Simulation summary

- a single W adatom on two layers of pseudomorphic Pd on Cu(100): PBEsol (remark: the same calculation in r2SCAN+rVV10 missed its lab check on metal adatoms; the adatom is metastable, as it's lower once it enters or rearranges the surface; the adatom is partly embedded, or the surface buckles under it; the added element's arrangement is assumed) adsorption energy from the free atom (negative if bound) -8.657 eV
- single W adatom on the Ta_0.75Mg_0.25 top layer of Ta(110): RPBE (remark: the same calculation in r2SCAN+rVV10 missed its lab check on metal adatoms; the adatom is metastable, as it's lower once it enters or rearranges the surface; the added element's arrangement is assumed) adsorption energy from the free atom (negative if bound) -5.916 eV
- one adsorbed Zr atom on an Au(100) substrate: r2SCAN+rVV10 (remark: this method missed its lab check on metal adatoms; the adatom is metastable, as it's lower once it enters or rearranges the surface) adsorption energy from the free atom (negative if bound) -5.651 eV
- single P atom adsorbed on monolayer WSe2: r2SCAN+rVV10 (remark: not checked against measurements) adsorption energy from the free atom (negative if bound) -0.360 eV
- a single Sb adatom on Al(111): PBEsol (remark: not checked against measurements) adsorption energy from the free atom (negative if bound) -3.563 eV
- single W adatom on the Ru_0.75Pt_0.25 top layer of Ru(0001): PBEsol (remark: the same calculation in r2SCAN+rVV10 missed its lab check on metal adatoms; the added element's arrangement is assumed) adsorption energy from the free atom (negative if bound) -7.552 eV
- a single H adatom on W(100): r2SCAN+rVV10 (remark: not checked against measurements; the program warned about an electronic state; the slab's magnetism may be an artefact) adsorption energy from the free atom (negative if bound) -3.364 eV
- a single Cr adatom on bare tetragonal W2N(001), of the β-Mo2N type: RPBE (remark: the same calculation in r2SCAN+rVV10 missed its lab check on metal adatoms; the adatom is metastable, as it's lower once it enters or rearranges the surface; the surface is metastable, as it has a lower form) adsorption energy from the free atom (negative if bound) -2.340 eV
- a single S adatom on monolayer 1T-HfS2: r2SCAN+rVV10 (remark: not checked against measurements) adsorption energy from the free atom (negative if bound) -2.026 eV
- one adsorbed Pd atom on an Rh(100) substrate: r2SCAN+rVV10 (remark: this method missed its lab check on metal adatoms; the program warned about an electronic state) adsorption energy from the free atom (negative if bound) -4.269 eV
- a single Cl adatom on bare Si(100), with buckled dimers (p(2×2)): HSE06+D3(BJ)//r2SCAN+rVV10 (remark: not checked against measurements; D3's coefficients switch near this geometry) adsorption energy from the free atom (negative if bound) -3.988 eV
- single Mg adatom on the bare anatase TiO2(101) surface: rev-vdW-DF2 (remark: the same calculation in r2SCAN+rVV10 missed its lab check on metal adatoms; the adatom is metastable, as it's lower once it enters or rearranges the surface; it lies within the top layers, so is no ordinary adatom) adsorption energy from the free atom (negative if bound) -2.777 eV